Simulation summary

## Y2NiPt3Ge4 (P-4m2)
DFT (r2SCAN) results
Ge 4s PDOS per atom integrated over occupied states: 1.4
centre of gravity of the occupied Ge 4s states with respect to the Fermi energy: -9.43 eV
Ge 4p PDOS per atom integrated over occupied states: 2.9
centre of gravity of the occupied Ge 4p states with respect to the Fermi energy: -4.04 eV

## rutile-type CaBr2 (P42/mnm)
r²SCAN+rVV10 results
effective mass of electrons: 0.84 m0

## SrMg9Al3 (C2/m)
DFT (r2SCAN) results
free-carrier plasma energy without interband screening: 4.71 eV
minimum unscreened ħω_p over polarizations: 4.06 eV
lowest plasmon energy ħω_pl: 11.53 eV
Q_LSP (−ε′/ε″) at 633 nm: 1.2
solar absorptivity of the opaque material: 20 %
light transmittance τv of a 10 nm layer: 18 %

## YRh2Si (Cmcm)
DFT (r2SCAN) results
Y 4d PDOS per atom integrated over occupied states: 1.9
centre of gravity of the occupied Y 4d states with respect to the Fermi energy: -2.61 eV
Rh 4d PDOS per atom integrated over occupied states: 8.4
centre of gravity of the occupied Rh 4d states with respect to the Fermi energy: -2.86 eV
Si 3p PDOS per atom integrated over occupied states: 2.7
centre of gravity of the occupied Si 3p states with respect to the Fermi energy: -3.90 eV